Simulation summary

Mn₆AlSi (P4/mmm); r2SCAN meta-GGA; V/N 13 Å3/atom
BaAlBO₄ (R3); r2SCAN meta-GGA; V/N 14 Å3/atom
Sc3AlN2 (Cmcm); r2SCAN meta-GGA; V/N 14 Å3/atom
Ba₃Pd₄Tl₇ (C2/m); r2SCAN meta-GGA; V/N 27 Å3/atom